Computed values

Formula	System	Theory	Remark	Difference of the Zr 3d binding energy from that of gaseous ZrF4 (the solid's counted from the Fermi level, and the gas's from the vacuum level) [eV]
o-phase Hf$_{0.5}$Zr$_{0.5}$O$_2$ with W(001) top and bottom electrodes	Zr atom (bonded to 4 O at 1.99 to 2.34 Å and 1 N at 2.11 Å; bonded to the added N; 2.3 Å into the orthorhombic Hf0.5Zr0.5O2 from the electrode's outer plane that the polarization points away from) at N on O's site (1.8 Å into the orthorhombic Hf0.5Zr0.5O2 from the electrode's outer plane that the polarization points away from) in a stack	r2SCAN ΔSCF	atoms' shifts narrowly missed their lab check; one small model of the interface; a final state screened by an electron from the metal, up to 1 eV under the poorly screened one; the oxide's binding energies are probably too high	-9.78